First-principles data

1. LaCo2Al (R-3m), at the lattice parameters of LaPd2Al: PBEsol+DMFT largest local d moment surviving at long times in the paramagnet 0.548 Bohr magnetons, maximum instantaneous local moment of a d shell 1.513 Bohr magnetons, ratio of the quasiparticle effective mass to the band mass 1.788
2. TaNb2Ru (F-43m): rMS-RPBEl heat of formation -0.3 eV atom⁻¹
3. TaFePtPd (I-4m2), +2% biaxial strain in the (001) plane: HSEsol average volume per atom 15 Å³ per atom
4. SrAl2S4 (I422): revTPSS (remark: doubtful) hole effective mass (harmonic mean over directions) 1.355 m_0
5. Ta3Ir6Cu2Au (Immm): MACE-MPA-0 (machine-learned potential) heat of formation -0.4 eV atom⁻¹
6. LiScNiSi (F-43m): DFT-HSE06 a 5.937 Å, theoretical density 4.401 g/cm3, average nearest-neighbor distance ⟨dNN⟩ 2.571 Å, minimum distance from Si to its nearest neighbors 2.571 Å, maximum first-shell bond length around silicon 2.571 Å
7. Rb4SSe (P4/mmm), -0.5% equibiaxial strain in (001): DFT-HSE06 softest optical mode frequency at q = 0 (negative if unstable) 46.40 cm^-1
8. half-Heusler TaRhSn, +4.5% (001) biaxial strain, out-of-plane dimension fixed: PBE0 calculated Eg^dir 2.411 eV
9. Ga5Al3TeSe7 (P3m1), -2.25% biaxial strain in the (0001) plane, other dimensions held: rVV10 softest optical mode frequency at q = 0 (negative if unstable) 13.75 cm^-1
10. CaZr2Ir2 (I4/mmm): PET-OMAD-S (machine-learned potential) (remark: without LO-TO splitting) ω_max(Γ) 238 cm^-1
11. GaCl (C2/m): B3LYP calculated Eg^dir 1.711 eV
12. Ca2YAgSe4 (P2/m): DFT-PBEsol (remark: doubtful) average electronic part of the relative permittivity 7.531, n∞ (orientational average) 2.744